Computed values

## a shorted capacitor of polar (Pca21) Hf0.5Zr0.5O2 (001) on Ti-ended TiN(111) and under Au(111), 8 cation planes thick, ordered alloy, rock-salt TiN and fcc Au strained to fit the film, abrupt single-domain model, polarization counted from cubic fluorite, polarized toward the top interface, planes counted from the interface that the polarization points away from
r²SCAN+rVV10 results
remark: not checked against measurements; an electrode reconstructed
density of states at the Fermi level in cation plane 1: 0.14 per eV per cation
density of states at the Fermi level in cation plane 2: 0.0048 per eV per cation
density of states at the Fermi level in cation plane 3: 0.00037 per eV per cation
density of states at the Fermi level in cation plane 4: 3.3e-05 per eV per cation
density of states at the Fermi level in cation plane 5: 3.8e-05 per eV per cation
density of states at the Fermi level in cation plane 6: 0.00045 per eV per cation

## short-circuited bottom SrRuO₃(001) (SrO-terminated) / tetragonal P4mm BaTiO₃(001) / top SrVO₃(001) (SrO-terminated) capacitor, 17 cation planes thick, ending in TiO2, cubic perovskite SrRuO3 and cubic perovskite SrVO3 strained to fit the film, abrupt single-domain model, polarized away from the top interface, planes counted from the interface that the polarization points away from
r²SCAN+rVV10 results
remark: not checked against measurements
density of states at the Fermi level in cation plane 1: 0.0069 per eV per cation
density of states at the Fermi level in cation plane 2: 0.00013 per eV per cation
density of states at the Fermi level in cation plane 3: 0.00032 per eV per cation
density of states at the Fermi level in cation plane 4: 4.8e-06 per eV per cation
density of states at the Fermi level in cation plane 5: 1.9e-05 per eV per cation
density of states at the Fermi level in cation plane 6: 2.5e-07 per eV per cation

## (0001)-oriented wurtzite Al₀.₆₇Sc₀.₃₃N between short-circuited titanium-terminated TiN(111) electrodes, 8 cation planes thick, ordered alloy with zigzag chains of the rarer cation, rock-salt TiN strained to fit the film, abrupt single-domain model, polarized from bottom to top, with one N vacancy in the layer of cation plane 5 from the bottom, one per 55 Å², neutral cell, planes counted from the interface that the polarization points away from
r²SCAN+rVV10 results
remark: not checked against measurements; the electrode is strained by up to 5.6%
density of states at the Fermi level in cation plane 1: 0.048 per eV per cation
density of states at the Fermi level in cation plane 2: 0.0093 per eV per cation
density of states at the Fermi level in cation plane 3: 0.0012 per eV per cation
density of states at the Fermi level in cation plane 4: 0.00038 per eV per cation
density of states at the Fermi level in cation plane 5: 0.0010 per eV per cation
density of states at the Fermi level in cation plane 6: 0.00080 per eV per cation

## metal-ferroelectric-metal stack of (001)-oriented Pca2_1 HfO₂ and Si-terminated WSi₂(001) at zero bias, 8 cation planes thick, tetragonal WSi2 strained to fit the film, abrupt single-domain model, polarization counted from cubic fluorite, polarized from bottom to top, with one O moved from the film's outermost layer into the electrode at the bottom interface, one per 52 Å², neutral cell, planes counted from the interface that the polarization points away from
r²SCAN+rVV10 results
remark: not checked against measurements
density of states at the Fermi level in cation plane 1: 0.047 per eV per cation
density of states at the Fermi level in cation plane 2: 0.0014 per eV per cation
density of states at the Fermi level in cation plane 3: 9.4e-05 per eV per cation
density of states at the Fermi level in cation plane 4: 9.3e-06 per eV per cation
density of states at the Fermi level in cation plane 5: 2.5e-05 per eV per cation
density of states at the Fermi level in cation plane 6: 0.00032 per eV per cation